At the r²SCAN level, Sr7Y6SF30 (R-3) shows a vibrational free energy at 50 K of 45 meV atom⁻¹, a vibrational free energy at 100 K of 43 meV atom⁻¹, a vibrational free energy at 200 K of 30 meV atom⁻¹, a vibrational free energy at 298 K of 8 meV atom⁻¹, a vibrational free energy at 600 K of -101 meV atom⁻¹ and a vibrational free energy at 1000 K of -303 meV atom⁻¹.
At the r²SCAN level, the Sb 3d core level of hexagonal GST-225 (P-3m1) (reference: antimony, in space group 166) shows a binding energy relative to the Fermi level of 528.83 eV, a core-level ΔEb of 0.63 eV, an initial-state BE shift of 0.62 eV and a screening correction to the initial-state core-level shift of 0.00 eV.
According to r²SCAN, BaZnBe2(BO3)2F2 (P-3) (at T = 300 K) has a phonon frequency at which cumulative κ_lat reaches 50% of the total of 78 1/cm and a phonon frequency at which cumulative κ_lat reaches 90% of the total of 400 1/cm.
At the r²SCAN+SOC level, holes in VP2 (vanadium diphosphide) (C2/m) (remark: The undoped crystal's own electrons and holes change the coefficient by 10 μV/K or more up to 10²¹ per cm³ at 300 K, up to 10²¹ at 600 K and up to 10²¹ at 900 K, and the second set's often at heavier doping and lower temperature too. Those values, of which some even have their sign reversed, hang on the overlap, and on giving electrons and holes the same relaxation time. r2SCAN can close a real gap. HSE06 gives these bands no gap) shows a thermoelectric power at room temperature and a carrier density of 1e+18 cm⁻³ of 0 uV/K, a thermoelectric power at room temperature and a carrier density of 1e+19 cm⁻³ of 1 uV/K, a thermoelectric power at room temperature and a carrier density of 1e+20 cm⁻³ of 9 uV/K and a thermoelectric power at room temperature and a carrier density of 1e+21 cm⁻³ of 31 uV/K.
According to r²SCAN+rVV10 and r²SCAN, AgAlTeSe (Cc) has a maximum longitudinal piezoelectric coefficient e33* of 0.21 C/m², a longitudinal piezoelectric d constant maximised over direction of 4.5 pC/N, a largest shear piezoelectric modulus d of 10.3 pC/N, a magnitude of dh of 0.7 pC/N, a maximum longitudinal piezoelectric voltage coefficient of 53.9 mV m/N and a maximum thickness-mode electromechanical coupling coefficient k_t² of 0.6 %.
At the r²SCAN+rVV10 and r²SCAN level, Cd3Zn2TeSe4 (Imm2) (remark: signs depend on the cell's orientation) shows a piezoelectric stress coefficient e15 of 0.13 C/m², a piezoelectric stress coefficient e24 of -0.15 C/m², a piezoelectric stress coefficient e31 of 0.11 C/m², a piezoelectric stress coefficient e32 of -0.09 C/m² and a piezoelectric stress coefficient e33 of 0.03 C/m².
At the r²SCAN level, PrNbO4 (praseodymium niobate) (C2/c) (at T = 300 K) shows a Λ_median of heat-carrying phonons of 11 nm, a median vg (heat carriers) of 2.9 km s⁻¹ and a median lifetime of heat-carrying phonons of 3.5 ps.
According to r²SCAN+rVV10, Cs2Nb3O5Cl7 (C2/c) (at T = 300 K) has a Λ_median of heat-carrying phonons of 1.6 nm, a median vg (heat carriers) of 2.2 km s⁻¹ and a median lifetime of heat-carrying phonons of 0.74 ps.
According to HSE06+SOC, BaCuN (C2/c) has an intrinsic S at room temperature (DOS scattering model) of -866 uV/K, an intrinsic S at T = 600 K (DOS scattering model) of -490 uV/K and an intrinsic S at T = 900 K (DOS scattering model) of -342 uV/K.
At the r²SCAN+SOC level, Cu2HgSnS4 (I-42m) (remark: The undoped crystal's own electrons and holes change the coefficient by 10 μV/K or more up to 10¹⁹ per cm³ at 300 K, up to 10²⁰ at 600 K and up to 10²⁰ at 900 K, and the second set's often at heavier doping and lower temperature too. Those values, of which some even have their sign reversed, hang on the gap, and on giving electrons and holes the same relaxation time. r2SCAN usually makes a gap too narrow. HSE06 gives these bands a gap of 0.70 eV) shows an intrinsic Seebeck coefficient along the a axis at room temperature of -60 uV/K, an intrinsic Seebeck coefficient along the a axis at 600 K of -43 uV/K, an intrinsic Seebeck coefficient along the a axis at 900 K of -37 uV/K, a Sc (undoped, 300 K) of -75 uV/K, a Sc (undoped, 600 K) of -63 uV/K and a Sc (undoped, 900 K) of -61 uV/K.
At the r²SCAN level, BiScO3 (Pnma) shows a maximum polar-mode LO frequency ωLO of 657 1/cm.
At the r²SCAN level, Mg3ZnO4 (Pm-3m) shows a distance between the nearest magnesium and oxygen atoms of 2.11 Å and a distance between the nearest zinc and oxygen atoms of 2.11 Å.
According to r²SCAN+SOC, holes in Cu4TiS4 (I-42m) has a thermoelectric power at 900 K and a carrier density of 1e+18 cm⁻³ of 833 uV/K, a thermoelectric power at 900 K and a carrier density of 1e+19 cm⁻³ of 643 uV/K, a thermoelectric power at 900 K and a carrier density of 1e+20 cm⁻³ of 445 uV/K and a thermoelectric power at 900 K and a carrier density of 1e+21 cm⁻³ of 251 uV/K.
At the r²SCAN level, GaO (gallium monoxide) (Imm2) (remark: signs depend on the cell's orientation) shows an electro-optic coefficient r33 of 0.97 pm/V, an electro-optic coefficient r51 of 0.91 pm/V, an electro-optic coefficient r13 of 0.79 pm/V, an electro-optic coefficient r23 of 0.68 pm/V and an electro-optic coefficient r42 of -0.15 pm/V.
At the r²SCAN level, Na2BeSe2 (Ibam) (at T = 300 K) shows a cubic force at classical thermal amplitudes (% of harmonic) of 24, a four-phonon share of heat-carrying phonon scattering in per cent of 13 and a coherence contribution to lattice thermal conductivity in percent of 9.
According to r²SCAN, Dion–Jacobson CsBa2Nb3O10 (remark: without LO-TO splitting) has a highest phonon wavenumber at q = 0 (without LO–TO splitting) of 951 1/cm.